Calculated properties

At the HSE06 (partly with r2SCAN force constants) + T-matrix and Boltzmann transport level, lanthanum substituting for carbon (LaC) in 4H-SiC (4H, La displaced from the h C lattice site, +2 charge state, 1 unpaired electron, no free-carrier scattering, directional average) (remark: the same calculation in r2SCAN missed its lab check on dopants that give free carriers; the defect's scattering is probably a little low; leaves out scattering by the defect's spin or reorientation; rough, as it's largely extrapolated to long waves; from a small supercell, whose images affect the defect strongly) shows a κ_lat(300 K) at a defect concentration of 1×10²¹ cm⁻³ of 36.0 W/(m·K).

At the HSE06 (partly with r2SCAN force constants) + T-matrix and Boltzmann transport level, chlorine substituting for phosphorus (ClP) in zincblende InP (charge state 0, optimized geometry with off-center Cl, similar to an interstitial-vacancy complex) (remark: the same calculation in r2SCAN missed its lab check; rough, as it's largely extrapolated to long waves; rough, as an atom is too loosely held to be harmonic) shows a κ_lat(300 K) at a defect concentration of 1×10²¹ cm⁻³ of 4.79 W/(m·K).

At the r2SCAN + T-matrix and Boltzmann transport level, a substitutional nickel dopant (NiGe) in diamond-cubic Ge (Fd-3m) (neutral charge state, defect density 1×10²⁰ cm⁻³) (remark: this method missed its lab check; rough, as its electronic state depends on the k-points) shows a lattice thermal conductivity at 300 K with a boundary scattering length of 20 nm of 6.13 W/(m·K), a lattice thermal conductivity at 300 K with a boundary scattering length of 100 nm of 10.9 W/(m·K) and a lattice thermal conductivity at 300 K with a boundary scattering length of 1000 nm of 15.1 W/(m·K).

According to PBEsol (partly with r2SCAN force constants) + T-matrix and Boltzmann transport, silicon substituting for nitrogen (SiN) in wurtzite AlN (q = +1, S = 2/2, n_def = 1×10²⁰ cm⁻³, without phonon–carrier scattering, orientational average) (remark: the same calculation in r2SCAN missed its lab check on dopants that give free carriers; the defect's scattering is probably a little low; leaves out scattering by the defect's spin or reorientation; from a small supercell, whose images affect the defect strongly; sensitive to a small gap between the defect's levels) has a lattice thermal conductivity at 300 K with a boundary scattering length of 20 nm of 23.3 W/(m·K), a lattice thermal conductivity at 300 K with a boundary scattering length of 100 nm of 40.4 W/(m·K) and a lattice thermal conductivity at 300 K with a boundary scattering length of 1000 nm of 53.2 W/(m·K).

According to PBEsol (partly with r2SCAN force constants) + T-matrix and Boltzmann transport, phosphorus substituting for indium (PIn) in ZnInGaO4 (R3m) (ordered approximant, net defect charge +2 e, 1×10²⁶ defects/m³, e-ph scattering omitted) (remark: the same calculation in r2SCAN missed its lab check on dopants that give free carriers; the defect's scattering is probably a little low; the real, disordered material conducts heat much less well) has a κL ∥ c at 300 K of 14.0 W/(m·K).

At the r2SCAN + T-matrix and Boltzmann transport level, a vacancy on O's site in monoclinic ZrO2 (P21/c) (threefold O site, neutral, 1e20 defects/cm³, averaged over directions) (remark: this method missed its lab check; the change in the bonds probably reaches beyond the atoms calculated; the host's anharmonic force constants fit less well than usual; a lower structure may have been missed; this charge state may not be the stable one) shows a lattice thermal conductivity at 300 K with a boundary scattering length of 20 nm of 4.82 W/(m·K), a lattice thermal conductivity at 300 K with a boundary scattering length of 100 nm of 6.89 W/(m·K) and a lattice thermal conductivity at 300 K with a boundary scattering length of 1000 nm of 8.91 W/(m·K).

At the r2SCAN + T-matrix and Boltzmann transport level, lanthanum substituting for aluminum (LaAl) in zincblende AlP (F-43m) (neutral charge state, defect density 1×10²⁰ cm⁻³) (remark: this method missed its lab check) shows a κL (300 K, defect mass perturbation only) of 43.9 W/(m·K) and a lattice thermal conductivity at 300 K with defect scattering from force-constant changes only of 42.3 W/(m·K).

At the r2SCAN + T-matrix and Boltzmann transport level, interstitial gold (Au_{i}) in zincblende GeSi (ordered approximant, net defect charge +1 e, 1×10²⁶ defects/m³, e-ph scattering omitted) (remark: this method missed its lab check on dopants that give free carriers; may not be converged in the phonon mesh; the real, disordered material conducts heat much less well; rough, as an atom is too loosely held to be harmonic) shows a lattice thermal conductivity at 300 K with a boundary scattering length of 20 nm of 6.82 W/(m·K), a lattice thermal conductivity at 300 K with a boundary scattering length of 100 nm of 11.9 W/(m·K) and a lattice thermal conductivity at 300 K with a boundary scattering length of 1000 nm of 16.8 W/(m·K).